Crystal & Space group & expt. & Functional & Remark & Result \\
\hline
TaTi3 & Fm-3m, no. 225 & - & PBE & - & stiffness matrix element C11 133.6 GPa; stiffness matrix element C12 119.4 GPa; stiffness matrix element C44 35.07 GPa; isotropic Poisson ratio (VRH) 0.428 \\
LaScO3 & P3m1, no. 156 & - & SevenNet-0 (machine-learned potential) & - & stiffness matrix element C11 148.0 GPa; stiffness matrix element C12 146.7 GPa; stiffness matrix element C13 52.11 GPa; stiffness matrix element C33 96.03 GPa; stiffness matrix element C44 41.98 GPa \\
PtNi3Zn4 & R3, no. 146 & - & PET-OMat-S (machine-learned potential) & - & stiffness matrix element C11 168.1 GPa; stiffness matrix element C12 126.6 GPa; stiffness matrix element C13 119.7 GPa; stiffness matrix element C33 162.2 GPa; stiffness matrix element C44 -8.80 GPa \\
GaN & P63/mmc, no. 194 & - & rev-vdW-DF2 & - & stiffness matrix element C11 335.4 GPa; stiffness matrix element C12 213.4 GPa; stiffness matrix element C13 0.29 GPa; stiffness matrix element C33 18.24 GPa; stiffness matrix element C44 -2.40 GPa \\
SnBeSe2 & R-3m & - & MACE-MPA-0 (machine-learned potential) & - & stiffness matrix element C11 60.29 GPa; stiffness matrix element C12 63.99 GPa; stiffness matrix element C13 45.78 GPa; stiffness matrix element C33 116.9 GPa; stiffness matrix element C44 25.60 GPa \\
CuBiPCl & P3m1, no. 156 & - & MACE-MPA-0+D3(BJ) (machine-learned potential) & doubtful: it relaxed to a cell whose proportions differ from the given one's by over 8% & stiffness matrix element C11 61.84 GPa; stiffness matrix element C12 39.06 GPa; stiffness matrix element C13 33.60 GPa; stiffness matrix element C33 103.0 GPa; stiffness matrix element C44 -13.34 GPa \\
BSnN2Cl & I-4m2 & - & PET-MAD-S 1.6 (machine-learned potential) & doubtful: the cell is unstable against strain in DFT & stiffness matrix element C11 107.8 GPa; stiffness matrix element C12 166.1 GPa; stiffness matrix element C13 97.49 GPa; stiffness matrix element C33 287.7 GPa; stiffness matrix element C44 32.27 GPa \\
Ni & Fm-3m & C11 = 246.5 GPa (cubic, single crystal, 298 K), C12 = 153 GPa (298 K), Poisson's ratio = 0.312 (polycrystal, 293 K, soft), longitudinal speed of sound = 5700 m/s (293 K) & PBEsol & doubtful & stiffness matrix element C11 315.9 GPa; stiffness matrix element C12 179.5 GPa; isotropic Poisson ratio (VRH) 0.290; polycrystalline longitudinal sound velocity 6.291 km/s \\